{"compound": "2H-MoS2", "space_group": "P6_3/mmc", "system": "V_S center, 2H polytype, at the measured lattice, charge 0, atom: Mo with 5 S at 2.36 to 2.39 Å, 2.4 Å from the defect", "method": "HSE06 ΔSCF on r²SCAN geometries", "remark": "such values missed their lab check, which had only other elements", "Mo 3d core-level shift relative to the perfect crystal [eV]": -0.10}
{"compound": "amorphous HfO2 on monolayer MoS2", "system": "Mo atom (bonded to 6 S at 2.39 to 2.40 Å; 3.1 Å into the monolayer MoS2 from the interface) in a stack", "method": "PBEsol ΔSCF on HSE06+D3(BJ) geometries", "remark": "atoms' shifts narrowly missed their lab check; one small model of the interface", "core-level Mo 3d binding-energy shift (relative to the mean line inside the monolayer MoS2) [eV]": 0.00, "initial-state part of the Mo 3d shift (relative to the mean line inside the monolayer MoS2) [eV]": 0.00, "final-state (screening) part of the Mo 3d shift (relative to the mean line inside the monolayer MoS2) [eV]": 0.00}
{"compound": "Mo(110)/amorphous Al2O3/Mo(110) with an excess of 6.2 O atoms nm⁻²", "system": "Mo atom (bonded to 1 O at 2.21 Å, 8 Mo at 2.53 to 3.30 Å and 1 Al at 2.78 Å; 2.0 Å from the defect's centre; in the electrode's outer plane) at an O vacancy (1.2 Å outside the electrode's outer plane) in a stack", "method": "r²SCAN ΔSCF", "remark": "atoms' shifts narrowly missed their lab check; one small model of the interface; the stack has a lower, rebuilt form", "Mo 3d core-level shift relative to the same atom in the defect-free structure [eV]": -0.29}
{"compound": "2H-WSe2", "space_group": "P63/mmc", "system": "Mo on W's site next to a vacancy of Se, 2H polytype, at the measured lattice, charge 0, atom: Mo with 5 Se at 2.49 to 2.53 Å and 2 W at 3.09 Å, part of the defect", "method": "HSE06 ΔSCF on r²SCAN geometries", "remark": "such values missed their lab check, which had only other elements", "Mo 3d core-level binding energy shift relative to substitutional Mo on the W site in charge state 0 [eV]": 0.02}